First-principles data

| formula | symmetry | system | method | remark | formation energy [eV] |
|---|---|---|---|---|---|
| SrSbAsO<sub>6</sub> | #149 | neutral arsenic self-interstitial, 27-atom host supercell, chemical potentials taken from the elemental phases | optB86b-vdW | doubtful: it includes the strain energy of another functional's geometry | 4.43 |
| Ca3Ga2Ge2 | Immm | neutral Ga interstitial, 35-atom cell, from the pure elements | HSE | doubtful: it includes the strain energy of another functional's geometry | 1.77 |
| thallium(I) orthoborate (Tl<sub>3</sub>BO<sub>3</sub>) | #176 | neutral missing boron atom, 28-atom host supercell, chemical potentials taken from the elemental phases | r²SCAN | - | 9.13 |
| InWO4F | C2/m | neutral O vacancy (site 1 of 3), 42-atom cell, from the pure elements | r2SCAN+D3(BJ)-ATM | - | 4.72 |
| Mg3RuRh2Sn3 | P-62m | neutral Mg vacancy, 27-atom cell, from the pure elements | r2SCAN+SOC | doubtful: it includes the strain energy of another functional's geometry | 1.87 |
| KBa<sub>2</sub>TlI<sub>6</sub> | #146 | neutral missing barium atom (site 2 of 2), 30-atom host supercell, chemical potentials taken from the elemental phases | AM05 | doubtful: it includes the strain energy of another functional's geometry | 6.18 |
| Ba3Ta2TiO9 | P-3m1 | neutral Ti-on-Ta antisite, 45-atom cell, from the pure elements | HSE | doubtful: it includes the strain energy of another functional's geometry | -1.63 |
| Ba<sub>2</sub>AgAuAs<sub>2</sub> | #187 | neutral missing gold atom, 24-atom host supercell, chemical potentials taken from the elemental phases | revTPSS | doubtful: it includes the strain energy of another functional's geometry | 0.68 |
| Sc<sub>4</sub>IrAl<sub>3</sub> | #47 | neutral scandium-on-iridium antisite defect, 32-atom host supercell, chemical potentials taken from the elemental phases | r²SCAN | - | 3.11 |
| In<sub>2</sub>Ga<sub>2</sub>SSe<sub>3</sub> | #156 | neutral sulfur self-interstitial, 48-atom host supercell, chemical potentials taken from the elemental phases | DFT-LDA | doubtful: it includes the strain energy of another functional's geometry | 0.92 |
| CaPtSn | #157 | neutral missing platinum atom (next to 6 Ca and 3 Sn), 27-atom host supercell, chemical potentials taken from the elemental phases | r2SCAN+D3(BJ)-ATM+SOC | - | 1.82 |
| MnRuCoSn | #216 | neutral cobalt-on-ruthenium antisite defect, 32-atom host supercell, chemical potentials taken from the elemental phases | GGA-PBEsol | - | -0.29 |
| Sr<sub>3</sub>NbAl<sub>2</sub>O<sub>9</sub> | #164 | neutral niobium-on-aluminum antisite defect, 45-atom host supercell, chemical potentials taken from the elemental phases | r2SCAN+SOC | - | -3.77 |
| HfSn<sub>2</sub>GeO<sub>8</sub> | #115 | neutral missing oxygen atom (next to 1 Hf and 2 Sn), 24-atom host supercell, chemical potentials taken from the elemental phases | MACE-MPA-0 (machine-learned potential) | - | 3.92 |
| Hf<sub>2</sub>TiTe<sub>6</sub> | - | neutral missing tellurium atom (next to 3 Hf) in a sheet, 27-atom host supercell, chemical potentials taken from the elemental phases | r2SCAN+SOC | doubtful: it includes the strain energy of another functional's geometry | 2.71 |
| ordered InAs<sub>0.25</sub>Sb<sub>0.75</sub> | #2 | neutral indium-on-antimony antisite defect (site 2 of 2), 32-atom host supercell, chemical potentials taken from the elemental phases | GGA-PBEsol | - | -0.06 |
| Sr<sub>2</sub>Ir<sub>3</sub>PtGa<sub>4</sub> | #115 | neutral platinum self-interstitial, 30-atom host supercell, chemical potentials taken from the elemental phases | HSE | doubtful: it includes the strain energy of another functional's geometry | 1.29 |
| Zr<sub>4</sub>CoAg | #123 | neutral missing silver atom, 24-atom host supercell, chemical potentials taken from the elemental phases | r²SCAN | - | 1.52 |
| LaTa<sub>6</sub>Sn<sub>6</sub> | #191 | neutral missing tantalum atom, 26-atom host supercell, chemical potentials taken from the elemental phases | r²SCAN | - | 2.19 |
| Ti<sub>8</sub>C<sub>3</sub>N<sub>2</sub> | #12 | neutral missing titanium atom (next to 2 C and 1 N), 26-atom host supercell, chemical potentials taken from the elemental phases | GGA-PBEsol | - | 4.27 |
| NbVMo<sub>8</sub>Si<sub>6</sub> | #5 | neutral missing silicon atom (next to 8 Mo and 2 Si), 32-atom host supercell, chemical potentials taken from the elemental phases | PET-OMat-S (machine-learned potential) | - | 2.35 |
| Ti4InN2S | P-6m2 | neutral S vacancy, 32-atom cell, from the pure elements | PET-OMAD-S (machine-learned potential) | - | 2.96 |
| Ca<sub>2</sub>Cu<sub>2</sub>AsSb | #187 | neutral missing copper atom (next to 3 Sb), 24-atom host supercell, chemical potentials taken from the elemental phases | PET-OMat-S (machine-learned potential) | - | 0.03 |
| Cu<sub>2</sub>MnZrS<sub>4</sub> | #42 | neutral missing copper atom, 32-atom host supercell, chemical potentials taken from the elemental phases | MACE-MPA-0 (machine-learned potential) | - | 0.61 |
| W<sub>2</sub>TiVO<sub>8</sub> | #44 | neutral oxygen self-interstitial, 36-atom host supercell, chemical potentials taken from the elemental phases | GGA-PBEsol | doubtful: the cell isn't fully relaxed | 0.10 |
| Cs2PtCl4 | P4/mmm | neutral Cl vacancy, 28-atom cell, from the pure elements | GGA-PBEsol | - | 3.01 |
| Hg2Zn5S6Se | P1 | neutral Zn vacancy (site 3 of 5), 28-atom cell, from the pure elements | r²SCAN | - | 4.15 |
| Ta<sub>3</sub>Ru<sub>4</sub>Cu | #47 | neutral missing ruthenium atom (next to 6 Ru and 8 Ta), 32-atom host supercell, chemical potentials taken from the elemental phases | BEEF-vdW | doubtful: it includes the strain energy of another functional's geometry | 1.92 |
| K8Na3Tl13 | R-3m | neutral K vacancy (12-fold site), 24-atom cell, from the pure elements | WC | doubtful: it includes the strain energy of another functional's geometry | 0.97 |
| W5Mo7 | P2/m | neutral Mo vacancy (site 2 of 4), 24-atom cell, W-rich | HSE | doubtful: it includes the strain energy of another functional's geometry | 3.99 |
| Ba2S | P4/nmm | neutral S interstitial, 24-atom cell, Ba-rich | HSE | doubtful: it includes the strain energy of another functional's geometry | 0.05 |
| LaAgGa<sub>2</sub>Al | #119 | neutral silver self-interstitial, 25-atom host supercell, chemical potentials taken from the elemental phases | GGA-PBEsol | - | 2.63 |